Computed values

We ran hybrid DFT (HSE06) on Ag2O3 (Fdd2) and found that its first-step weight loss due to O2 release is 12.1 %.
We ran DFT (r2SCAN) on NaYIrO4 (Amm2) and found that its first-step weight loss due to O2 release is 5.1 %.
We ran DFT (r2SCAN) on GaRuO4 (P21/c) and found that its first-step weight loss due to O2 release is 3.4 %.